InGaZnO4 with an amorphous structure, O atom (bonded to 2 In and 1 Ga; 2.61 Å from the defect) at interstitial H (charge -1; as H on metal; nearest metals Zn at 1.6 Å, In at 2.1 Å, Zn at 2.8 Å, In at 3.0 Å and Ga at 3.3 Å) by LAK on r²SCAN geometries (remark: such values missed their lab check; a learned potential made the glass; usually not the lowest form at this charge) => electric quadrupole coupling constant C_Q of the O-17 nucleus 4.50 MHz